| Formula | System | Theory | Remark | ¹⁷O NMR quadrupolar coupling parameter C_Q [MHz] |
|---|---|---|---|---|
| amorphous InGaZnO4 (cooled at 270 K/ps) | O atom (bonded to 1 In, 1 Ga and 1 Zn; 2.58 Å from the defect) at interstitial H (charge -1; as H on metal; nearest metals Zn at 1.6 Å, In at 2.1 Å, Ga at 2.3 Å, Ga at 2.9 Å and Ga at 3.0 Å) | LAK on r2SCAN geometries | such values missed their lab check; a learned potential made the glass; usually not the lowest form at this charge | 5.92 |